crystal & system & functional & remark & result \\
\hline
a-HfO$_2$ (6.7 OH/nm²) & reaction [C7H7N]H* + Hf(NMe2)4 → [C7H7N]Hf(NMe2)3* + HNMe2 (Hf(NMe2)4 = tetrakis(dimethylamido)hafnium) at a full inhibitor layer of p-toluidine (bound by toluidine + OH* → C7H8N* + H2O; 4.2 per nm²), 1.19 nm² surface unit cell & r2SCAN+rVV10 & not checked against measurements; from a constrained structure, not a true saddle; one patch of a glass that a learned potential made & E$_{TS}$ relative to the separated reactants 3.85 eV; E$_{TS}$ − E$_{IS}$, with the adsorbed state as initial state (IS) 4.52 eV \\
Co native oxide surface model: wurtzite CoO(0001), 5.7 OH/nm², all bridging & reaction O-H* + HfCl4 → O-HfCl3* + HCl at a full inhibitor layer of (dimethylamino)trimethylsilane (bound by SiMe3(NMe2) + H* → SiC3H9* + C2H7N; 2.8 per nm²), 1.40 nm² surface unit cell, gas-phase pressure of 10 Pa & transition-state theory on rev-vdW-DF2//r2SCAN+rVV10 & not checked against measurements; from a constrained structure, not a true saddle; other bonds change too; the inhibitors move aside, over an unknown barrier; the top may be a constrained point on the way into the layer; this method nearly closes the oxide's gap; with estimated vibrations & common logarithm of the net per-site reaction rate in s⁻¹ at 150 °C, competition from other reactions ignored -18.4; common logarithm of the net per-site reaction rate in s⁻¹ at 250 °C, competition from other reactions ignored -15.3; common logarithm of the net per-site reaction rate in s⁻¹ at 350 °C, competition from other reactions ignored -13.2 \\
bare W(110) & reaction [C4H9S]* + AlMe2(OiPr) → Me* + [C4H9S]AlMe(OiPr) (AlMe2(OiPr) = isopropoxodimethylaluminium) at a full inhibitor layer of butanethiol (bound by BuSH → C4H9S* + ½ H2; 6.1 per nm²), less one molecule per cell,, 1.48 nm² cell, gas at 10 Pa & transition-state theory on optB88-vdW//r2SCAN+rVV10 & not checked against measurements; from a constrained structure, not a true saddle; the reference layer relaxed to a lower form; with estimated vibrations & common logarithm of the net per-site reaction rate in s⁻¹ at 150 °C, competition from other reactions ignored -15.9; common logarithm of the net per-site reaction rate in s⁻¹ at 250 °C, competition from other reactions ignored -11.9; common logarithm of the net per-site reaction rate in s⁻¹ at 350 °C, competition from other reactions ignored -9.2 \\
OH-terminated disordered RuO$_2$ layer on Ru(0001) at 3.8 OH/nm², modelling native ruthenium oxide & dichlorobis(cyclopentadienyl)hafnium adsorbed, 1.57 nm² surface unit cell & rev-vdW-DF2//r2SCAN+rVV10 & not checked against measurements; includes a rearrangement of the surface; its electronic state is in doubt; one patch of a glass that a learned potential made & adsorption energy for molecular (undissociated) adsorption, negative if favourable -1.23 eV \\
a-Al$_2$O$_3$ (7.2 OH/nm²) & MoO2Cl2 adsorbed on a full inhibitor layer of trimethoxy(phenyl)silane (bound by SiPh(OMe)3 + H* → SiC8H11O2* + CH4O; 1.8 per nm²), 1.11 nm² surface unit cell & transition-state theory on r2SCAN+rVV10 & not checked against measurements; one patch of a glass that a learned potential made; the slab has a lower form; with estimated vibrations & E$_a$(molecular desorption, 400 °C) in the Arrhenius rate law 0.81 eV; log10 A (s⁻¹), molecular desorption, 400 °C 18.5; log10 of the rate constant for non-dissociative desorption in s⁻¹ at 250 °C 10.7; log10 of the rate constant for non-dissociative desorption in s⁻¹ at 400 °C 12.4 \\
a-SiO$_2$ (4.1 OH/nm²) & reaction O-H* + Y(MeCp)3 → O-Y(MeCp)2* + MeCpH (Y(MeCp)3 = tris(methylcyclopentadienyl)yttrium), 1.45 nm² surface unit cell, gas-phase pressure of 10 Pa & transition-state theory on r2SCAN+rVV10 & this method missed its lab check on sticking probabilities; one patch of a glass that a learned potential made; the slab has a lower form & Arrhenius activation energy E$_a$ with the adsorbed state as initial state, T = 250 °C 0.41 eV; log10 of the pre-exponential factor for the reaction from the adsorbed state in s⁻¹ at 250 °C 12.8; log10 of the rate constant from the adsorbed state in s⁻¹ at 250 °C 8.9; log10 of the reverse rate constant in s⁻¹ at 250 °C 5.5; log10 γ (γ = reaction probability per collision) at 250 °C 0.0 \\
ZnO(0001) (wurtzite, hydroxylated, bridging OH 5.6/nm²) & reaction O-H* + Ru(EtCp)2 → O-Ru(EtCp)* + EtCpH (Ru(EtCp)2 = bis(ethylcyclopentadienyl)ruthenium), 1.08 nm² surface unit cell, gas-phase pressure of 10 Pa & transition-state theory on rev-vdW-DF2//r2SCAN+rVV10 & not checked against measurements; the polar slab has an unscreened field & Arrhenius activation energy of the gaseous product's desorption step, 250 °C 0.80 eV; common logarithm of k$_{des}$ in s⁻¹ for the volatile product at 250 °C 10.9 \\
clean (111) facet of Ir & tricarbonyl(trimethylenemethane)ruthenium adsorbed on a full inhibitor layer of aniline (bound by aniline → aniline*; 1.3 per nm²), 1.59 nm² surface unit cell, gas-phase pressure of 10 Pa & transition-state theory on optB88-vdW//r2SCAN+rVV10 & not checked against measurements; with estimated vibrations & log10 of the equilibrium fractional coverage by the intact molecule at 250 °C, ignoring reactions -6.8 \\
a-Si$_3$N$_4$ surface bearing 4.3 NH$_2$ groups and 4.3 NH groups per nm² & reaction [C9H21NO3Si]H* + Hf(NMe2)4 → [C9H21NO3Si]Hf(NMe2)3* + HNMe2 (Hf(NMe2)4 = tetrakis(dimethylamido)hafnium) at a full inhibitor layer of (3-aminopropyl)triethoxysilane (bound by APTES → SiC9H22NO3* + H*; 1.7 per nm²), 1.16 nm² surface unit cell & HSE06-D3(BJ)//r2SCAN+rVV10 & not checked against measurements; its edge-sharing tetrahedra may be unusually reactive; one patch of a glass that a learned potential made; the reference layer relaxed to a lower form; the slab has a lower form & reaction energy with the products still adsorbed, referenced to the separated reactants -0.49 eV \\
clean (111) facet of Cu & reaction Ru(dmpd)2 → C14H21Ru* + H* (by C-H scission; Ru(dmpd)2 = bis(2,4-dimethylpentadienyl)ruthenium), 1.48 nm² surface unit cell & optB88-vdW//r2SCAN+rVV10 & not checked against measurements & reaction energy with the products still adsorbed, referenced to the separated reactants -0.17 eV \\
amorphous WO3 with 4.1 OH per nm² (a model of tungsten's native oxide) & reaction C6H11O* + H* → C6H12O at a full inhibitor layer of 3-hexyne (bound by hexyne + H* → C6H11*; 2.7 per nm²), 1.46 nm² cell & transition-state theory on r2SCAN+rVV10 & this method missed its lab check on layers' densities and losses; one patch of a glass that a learned potential made & Arrhenius activation energy of the forward reaction at 250 °C 1.74 eV; log10 of the forward pre-exponential factor (in s⁻¹) at 250 °C 12.6; lg(k$_{forward}$/s⁻¹) at 250 °C -4.2; log10 of the reverse rate constant in s⁻¹ at 250 °C 1.2; Arrhenius activation energy of the gaseous product's desorption step, 250 °C 1.47 eV; lg(A/s⁻¹), desorption of the gaseous product, T = 250 °C 19.3 \\
clean (0001) facet of Ru & reaction Ru(tmm)(CO)3 → Ru(tmm)(CO)2* + CO* (Ru(tmm)(CO)3 = tricarbonyl(trimethylenemethane)ruthenium) at a full inhibitor layer of 1,3-diisopropylimidazol-2-ylidene (bound by IiPr → C9H15N2* + ½ H2; 1.9 per nm²), less one molecule per cell,, 1.57 nm² surface unit cell & r2SCAN+rVV10 & - & shorter of the two Ru-C distances involved in the reaction at the transition state 1.93 angstrom; longer reacting Ru-C distance at the transition state 2.24 angstrom; d(Ru–Ru) of the reacting atoms at the TS 2.88 angstrom \\
amorphous MoO$_3$ with 4.1 OH/nm² (model of the native oxide on Mo) & reaction Ru(tmm)(CO)3 → Ru(tmm)(CO)2* + CO (Ru(tmm)(CO)3 = tricarbonyl(trimethylenemethane)ruthenium) at a full inhibitor layer of (dimethylamino)trimethylsilane (bound by SiMe3(NMe2) + H* → SiC3H9* + C2H7N; 2.7 per nm²), less one molecule per cell,, 1.46 nm² surface unit cell & rev-vdW-DF2//r2SCAN+rVV10 & not checked against measurements; from a constrained structure, not a true saddle; one patch of a glass that a learned potential made & E$_{TS}$(inhibited) − E$_{TS}$(uninhibited), each at its best site 0.29 eV \\
4H-SiC(0001) with 1 ML of OH (one atop each surface Si) & reaction O-H* + Hf(NEtMe)4 → O-Hf(NEtMe)3* + HNEtMe (Hf(NEtMe)4 = tetrakis(ethylmethylamido)hafnium), 1.80 nm² surface unit cell & r2SCAN+rVV10 & not checked against measurements; on the hexagonally stacked one of this polytype's two terraces & reaction energy including product desorption, relative to the separated reactants -1.43 eV; overall reaction energy, separated reactants to separated products (annealed surface) -1.93 eV \\
clean (110) facet of Mo & reaction AlCl3 → AlCl* + Cl* + Cl* at a full inhibitor layer of (dimethylamino)trimethylsilane (bound by SiMe3(NMe2) → SiC5H14N* + ½ H2; 2.0 per nm²), less one molecule per cell,, 1.54 nm² surface unit cell, gas-phase pressure of 10 Pa & transition-state theory on r2SCAN+rVV10 & not checked against measurements; an upper limit; with estimated vibrations & log10 γ (γ = reaction probability per collision) at 250 °C 0.0 \\
clean Co(0001) vs. amorphous SiO$_2$ with 4.1 OH/nm² & initial uptake of dicarbonyl(cyclopentadienyl)cobalt with no inhibitor, 10 Pa precursor partial pressure & transition-state theory on optB88-vdW//r2SCAN+rVV10 (no better than guessing on published processes) & r2SCAN+rVV10 missed its lab check on sticking probabilities; first steps on ideal surfaces, not a film's selectivity; one patch of a glass that a learned potential made; the slab has a lower form; this approach missed its lab check on selectivity; uptake on Co(0001) may be too high; uptake on SiO2 may be too low & lg of the substrate-to-substrate uptake rate ratio, Co(0001) divided by SiO$_2$, T = 150 °C 14.1; lg of the substrate-to-substrate uptake rate ratio, Co(0001) divided by SiO$_2$, T = 250 °C 12.3; lg of the substrate-to-substrate uptake rate ratio, Co(0001) divided by SiO$_2$, T = 350 °C 11.0 \\
bare TiN(100) surface & reaction Mo(CO)6 → Mo(CO)5* + CO* at a full inhibitor layer of butanethiol (bound by BuSH → C4H9S* + ½ H2; 5.6 per nm²), less one molecule per cell,, 1.78 nm² surface unit cell, gas-phase pressure of 10 Pa & transition-state theory on rev-vdW-DF2//r2SCAN+rVV10 & not checked against measurements; a structure isn't fully relaxed; from a constrained structure, not a true saddle; the reference layer relaxed to a lower form; with estimated vibrations & log10 of the rate constant from the adsorbed state in s⁻¹ at 250 °C -16.3 \\
amorphous TiO$_2$ with an OH density of 4.1 nm⁻² and an adsorbed O-Ru(cymene)(chd·H)* left by O-H* + Ru(cymene)(chd) & reaction Ru(cymene)(chd·H)* + H2 → RuH(cymene)(chd·H)* + H* (with that H on an atom that held the fragment, and then RuC16H24 leaves to the gas), 1.46 nm² surface unit cell, gas-phase pressure of 10 Pa & transition-state theory on r2SCAN+rVV10 & not checked against measurements; a lower path may exist; one patch of a glass that a learned potential made & log10 of the pre-exponential factor for the reaction from the adsorbed state in s⁻¹ at 250 °C 11.3; log10 of the rate constant from the adsorbed state in s⁻¹ at 250 °C -0.2 \\
bare Ru(0001) versus α-cristobalite SiO2(101) with 4.9 Si-H per nm² & initial uptake of (1-ethyl-1,4-cyclohexadiene)(ethylbenzene)ruthenium with no inhibitor, 10 Pa precursor partial pressure & transition-state theory on r2SCAN+rVV10 (no better than guessing on published processes) & this method missed its lab check on sticking probabilities; first steps on ideal surfaces, not a film's selectivity; this approach missed its lab check on selectivity; uptake on H-terminated cristobalite is rough; uptake on Ru(0001) may be too high & log10 of the uptake rate on Ru(0001) over that on H-terminated cristobalite (350 °C) 12.2 \\
amorphous Si2N2O with 1.7 NH2, 3.4 OH and 3.4 NH per nm² & reaction O-H* + MoOCl4 → O-MoCl4(OH)*, 1.18 nm² cell & r2SCAN+rVV10 & one patch of a glass that a learned potential made; the slab has a lower form & lower bound on the magnitude of the imaginary vibrational frequency at the transition state 192 1/cm \\
bare C54-TiSi2(001) & reaction Hf(NMe2)4 → C8H23HfN4* + H* (by C-H scission; Hf(NMe2)4 = tetrakis(dimethylamido)hafnium) at a full inhibitor layer of ethanol (bound by EtOH → C2H5O* + H*; 5.1 per nm²), less one molecule per cell,, 1.57 nm² cell, gas at 10 Pa & transition-state theory on rev-vdW-DF2//r2SCAN+rVV10 & not checked against measurements; a lower path may exist; the inhibitors move aside, over an unknown barrier; the slab has a lower form; with estimated vibrations & Arrhenius activation energy E$_a$ with the adsorbed state as initial state, T = 250 °C 1.61 eV; log10 of the rate constant from the adsorbed state in s⁻¹ at 250 °C -7.5; log10 γ (γ = reaction probability per collision) at 250 °C -21.8 \\
chlorine-passivated Si$_{0.5}$Ge$_{0.5}$(100)-(2×1) surface with a single Cl on every dimer atom & reaction Cl* + PH2(tBu) → PH(tBu)* + HCl (PH2(tBu) = (tert-butyl)phosphine), 1.22 nm² surface unit cell, gas-phase pressure of 10 Pa & transition-state theory on ωB97M-V//r2SCAN+rVV10 & r2SCAN+rVV10 missed its lab check on sticking probabilities; a lower, reacted state exists; one random arrangement of the alloy & common logarithm of the net per-site reaction rate in s⁻¹ at 150 °C, competition from other reactions ignored -4.4; common logarithm of the net per-site reaction rate in s⁻¹ at 250 °C, competition from other reactions ignored -3.6; common logarithm of the net per-site reaction rate in s⁻¹ at 350 °C, competition from other reactions ignored -3.0; common logarithm of the net per-site reaction rate in s⁻¹ at 450 °C, competition from other reactions ignored -2.5 \\
bare CoSi2(111), ending in a Si-Co-Si trilayer & HfCl4 adsorbed on a full inhibitor layer of butanethiol (bound by BuSH → C4H9S* + H*; 3.6 per nm²), 1.10 nm² cell & r2SCAN+rVV10 & - & d(Hf_mol···H_inh), shortest 3.26 angstrom; vertical position of the precursor's Hf atom relative to the topmost non-hydrogen atom of the unperturbed layer, positive above 1.1 angstrom; net molecular charge in the adsorbed state (Bader partitioning) 0.01 e \\
Si(100)-(2×1), with one H on each dimer atom, carrying the product of Si-H* + MoCp2H2 → Si-MoH2(C5H5)* + CpH & reaction MoH2(C5H5)* + H2 → MoH3* + CpH, 1.18 nm² surface unit cell, gas-phase pressure of 10 Pa & transition-state theory on HSE06-D3(BJ)//r2SCAN+rVV10 & not checked against measurements; the precursor's own reaction is doubtful & Arrhenius activation energy of the gaseous product's desorption step, 250 °C 2.95 eV; common logarithm of k$_{des}$ in s⁻¹ for the volatile product at 250 °C -10.3 \\
clean (0001) facet of Co & reaction C4H10O3P* + H2 → BuPO3H2 + H* at a full inhibitor layer of butylphosphonic acid (bound by BuPO3H2 → PC4H10O3* + ½ H2; 5.4 per nm²), 1.47 nm² surface unit cell, gas-phase pressure of 10 Pa & transition-state theory on rev-vdW-DF2//r2SCAN+rVV10 & r2SCAN+rVV10 missed its lab check on layers' densities and losses; the loss may only thin the layer & common logarithm of the net per-site reaction rate in s⁻¹ at 150 °C, competition from other reactions ignored -7.7; common logarithm of the net per-site reaction rate in s⁻¹ at 250 °C, competition from other reactions ignored -5.7; common logarithm of the net per-site reaction rate in s⁻¹ at 350 °C, competition from other reactions ignored -4.4; common logarithm of the net per-site reaction rate in s⁻¹ at 450 °C, competition from other reactions ignored -3.4 \\
Ge(100)-(2×1), with one H on each dimer atom & reaction MoOCl4 → MoOCl3* + Cl*, 1.28 nm² cell, gas at 10 Pa & transition-state theory on HSE06-D3(BJ)//r2SCAN+rVV10 & r2SCAN+rVV10 missed its lab check on sticking probabilities; an electron probably moves on adsorption; its electronic state is in doubt; the saddle may be that of another motion; with estimated vibrations & log10 of the rate constant from the adsorbed state in s⁻¹ at 250 °C 5.0 \\
clean (111) facet of Pt & reaction Ru(EtCp)(dmpd) → C14H19Ru* + H* (by C-H scission; Ru(EtCp)(dmpd) = (2,4-dimethylpentadienyl)(ethylcyclopentadienyl)ruthenium), 1.07 nm² surface unit cell, gas-phase pressure of 10 Pa & transition-state theory on optB88-vdW//r2SCAN+rVV10 & r2SCAN+rVV10 missed its lab check on sticking probabilities; a higher saddle may lie on the way; crowded by its periodic images; its electronic state is in doubt & log10 of the reverse rate constant in s⁻¹ at 250 °C 6.1; log10 γ (γ = reaction probability per collision) at 250 °C 0.0 \\
hydroxylated monoclinic ZrO$_2$(-111), with 4.5 bridging OH per nm², carrying the product of O-H* + MoOF$_4$ → O-MoOF$_3$* + HF & reaction MoOF3* + H2 → MoHOF2* + HF, 1.33 nm² surface unit cell, gas-phase pressure of 10 Pa & transition-state theory on ωB97M-V//r2SCAN+rVV10 & not checked against measurements; the saddle may be that of another motion & log10 of the reverse rate constant in s⁻¹ at 250 °C 10.3; log10 γ (γ = reaction probability per collision) at 250 °C -14.8 \\
(0001) facet of hexagonal La$_2$O$_3$ bearing 10.0 hydroxyl (OH) groups per square nanometer & reaction MoCl5 → MoCl4* + Cl* at a full inhibitor layer of aniline (bound by aniline + OH* → C6H6N* + H2O; 3.3 per nm²), 1.20 nm² surface unit cell & rev-vdW-DF2//r2SCAN+rVV10 & not checked against measurements; a higher saddle may lie on the way; an unconfirmed saddle; other bonds change too; the inhibitors move aside, over an unknown barrier; the slab has a lower form; the surface has many forms, and lower ones may exist & E$_{TS}$ relative to the separated reactants 0.08 eV; E$_{TS}$(inhibited) − E$_{TS}$(uninhibited), each at its best site 3.73 eV \\
bare TaN(100), cubic phase, distorted & tetraisopropoxohafnium adsorbed, 1.54 nm² surface unit cell, gas-phase pressure of 10 Pa & transition-state theory on r2SCAN+rVV10 & not checked against measurements; a structure isn't fully relaxed; the ideal slab's distortion is peculiar to this cell & log10 of the equilibrium fractional coverage by the intact molecule at 250 °C, ignoring reactions 0.0 \\
a-Ta$_2$O$_5$ (4.7 OH/nm²) & reaction [C6H6N]* + MoCl5 → Cl* + [C6H6N]MoCl4* at a full inhibitor layer of aniline (bound by aniline + OH* → C6H6N* + H2O; 3.9 per nm²), 1.27 nm² surface unit cell, gas-phase pressure of 10 Pa & transition-state theory on optB88-vdW//r2SCAN+rVV10 & not checked against measurements; from a constrained structure, not a true saddle; its electronic state is in doubt; one patch of a glass that a learned potential made; the adsorbed precursor is ionized, so this holds only at about one per cell; the slab has a lower form; the top may be a constrained point on the way into the layer; the top of the way in, as none of the reaction's own was located; with estimated vibrations & log10(r$_{fwd}$ / s⁻¹) per site at 400 °C, reverse reaction neglected 0.9 \\